First-principles data

We ran B3LYP-D4/C-PCM with 12 explicit outer waters on aqueous [Ni(SO3)(H2O)5] (octahedral, triplet, ligand bound by 1 O; ligand, in any protonation state: sulfite) and found that its mean bond length from Ni to the ligand's O is 2.103 Å, its mean bond length from Ni to water is 2.102 Å, its number of hydrogen bonds donated to the outer waters is 6 and its number of hydrogen bonds accepted from the outer waters is 6.

When aqueous [Ni(HO2)(OH)(H2O)4] (octahedral, triplet, ligand bound by 1 O, protonated at O; ligand, in any protonation state: peroxide) is calculated with B3LYP-D4/C-PCM with 12 explicit outer waters, the mean bond length from Ni to the ligand's O is 2.077 Å, the mean bond length from Ni to hydroxide is 2.050 Å, the mean bond length from Ni to water is 2.129 Å, the number of hydrogen bonds donated to the outer waters is 9 and the number of hydrogen bonds accepted from the outer waters is 7.